First-principles data

* AgCuCa2 (P4/mmm): r2SCAN ΔEf -0.13 eV per atom
* GaLa8Ge2 (C2/m): r2SCAN ΔEf -0.47 eV per atom
* YFrTe2 (R-3m): r²SCAN+rVV10 average Bader volume of Fr 43.8 Å^3, average Bader volume of Y 16.8 Å^3, average Bader volume of Te 49.2 Å^3
* Fe2Se3 (C2/m): HSE06 computed bandgap energy 0.33 eV
* Fe2Ra4S4I5 (I4/m): r²SCAN+rVV10 cohesive energy Ec 4.16 eV per atom, calculated density 5.73 g/cm3, SOC-corrected formation energy -1.739 eV per atom
* Pd3Fr2Te4 (Fmmm): r²SCAN+rVV10 me* (DOS) 1.5 m0, effective conduction band density of states (300 K) 4.6e+19 per cm³, CB1–CB2 separation 0.45 eV, mh 0.84 m0, density-of-states mass md* for holes 1.7 m0, NV (300 K) 5.7e+19 per cm³
* Y8P3OS4 (R-3m): r2SCAN dNN(Y–O) 2.63 Å, dNN(Y–P) 2.73 Å, dNN(Y–S) 2.79 Å
* Nb4ScS8 (P63/mmc): r2SCAN spectral reflectance R(λ) at 450 nm 36 %, spectral reflectance R(λ) at 550 nm 34 %, spectral reflectance R(λ) at 633 nm 38 %, spectral reflectance R(λ) at 650 nm 38 %